crystal & symmetry & case & functional & atomic volume [A^3/atom] \\
\hline
Pb2Ge3S2Se3 & R3m & at 0.5 GPa & HSE06 & 24 \\